r2SCAN predicts that the (110) surface plane of Tb2Cu2In [P4/mbm, No. 127] (terminated by Tb over 2 In) has a work function Φ of 3.55 eV.
r2SCAN+rVV10 predicts that the (100) surface plane of Ba3BiO [Pm-3m, No. 221] (terminated by a half layer of Ba2O over BaBi) has a work function Φ of 2.47 eV.